Calculated properties

Sn₂Rb₂O₃ (Pnma) by Boltzmann equation in r2SCAN+rVV10 → r2SCAN BTE coherent share of κ_lat at 300 K 16.51 %, κph anisotropy ratio (max/min, 300 K, r2SCAN-BTE) 4.76, lattice thermal conductivity along the least conductive direction at 300 K (BTE, r2SCAN) 0.41 W m⁻¹ K⁻¹, average phonon linewidth-to-frequency ratio at 300 K from the Boltzmann transport equation with r2SCAN 4.69 %, direction-averaged lattice thermal conductivity κL at 300 K from dispersion-corrected r2SCAN 1.14 W m⁻¹ K⁻¹
In₃CuSb₂Te₂ (P4̄m2) by Boltzmann equation in r2SCAN → r2SCAN BTE coherent share of κ_lat at 300 K 1.17 %, mean relative phonon linewidth at 300 K (r2SCAN) 1.3 %